compound  space group  case  method  result
HfPdRuCu  P4/mmm  1 + 1 superlattice  TM  ΔE<sub>f</sub> -0.48 eV atom⁻¹
ordered HfAuIn<sub>0.5</sub>Ga<sub>0.5</sub>  R3m, #160  1/1 superlattice  HLE16  electron effective mass m* 0.27 m_e
HfTi2N  Cmc21  -  PBEsol  cell volume per atom 14.5 Å³/atom
InGaBiAs  Pmm2  1 + 1 superlattice  PET-MAD-S 1.6 (machine-learned potential)  K<sub>0</sub> 47 GPa
CuYMgAsP  P3m1, #156  2/2 superlattice  vdW-DF2  ΔE<sub>f</sub> -0.88 eV atom⁻¹
In<sub>2</sub>ZnGeP<sub>4</sub>  I-42m, #121  -  PBEsol+D3(BJ)  calculated E<sub>g</sub> 0.80 eV
ordered BaAl<sub>0.5</sub>Ga<sub>0.5</sub>SnH  P3m1, #156  2/2 superlattice  TASK  electron effective mass m* 0.08 m_e
VNbC<sub>2</sub>  P4/mmm, #123  1/1 superlattice  HSE06  cell volume per atom 10.0 Å³/atom
NiPt<sub>2</sub>PdSiGe  P3m1, #156  4/4 superlattice  r2SCAN  ρ<sub>calc</sub> 12.37 g/cc; mean nearest-neighbour (NN) spacing 2.421 angstrom; cell parameter a 3.954 angstrom; length of lattice vector c 26.01 angstrom; average nearest-neighbor distance around Ge (CN = 7) 2.467 angstrom; average nearest-neighbor distance around Si (CN = 7) 2.422 angstrom
ZnCo<sub>2</sub>Fe  Fm-3m, #225  -  MACE-MPA-0 (machine-learned potential)  cell volume per atom 11.8 Å³/atom
NiLa  P6<sub>3</sub>/mmc, #194  -  PBEsol  cell volume per atom 22.1 Å³/atom
In3Ga3P4As2  C222  1 + 1 superlattice  LDA  directionally averaged hole effective mass (harmonic mean) 0.096 m_e
Ti<sub>4</sub>PtRh<sub>2</sub>  R-3m, #166  -  PET-OMat-S (machine-learned potential)  K<sub>0</sub> 158 GPa
ordered Sr<sub>0.5</sub>Ca<sub>0.5</sub>GeO<sub>3</sub>  Pmma, #51  2/2 superlattice  r2SCAN  ΔE<sub>f</sub> -2.43 eV atom⁻¹
Ni<sub>4</sub>FeMnSi<sub>2</sub>  P4/mmm, #123  -  MACE-MPA-0 (machine-learned potential)  K<sub>0</sub> 183 GPa
Cu<sub>4</sub>MoNbTi<sub>6</sub>  Pmmm, #47  1/1 superlattice  HSE06  average DOS within approximately ±0.4 eV of the Fermi level 0.878 states/eV per atom